Simulation summary

[PBE+D3(BJ)] CuSbSe2 (P21/m, monoclinic): smallest separation between any copper atom and another atom = 2.450 Å
[PBE] CuCr2S4 (P2/m): smallest separation between any copper atom and another atom = 2.408 Å
[PBEsol] CoCu (Cm, monoclinic): smallest separation between any copper atom and another atom = 2.447 Å
[PBEsol] η2-AlCu (C2/m), started as C2/m: smallest separation between any copper atom and another atom = 2.381 Å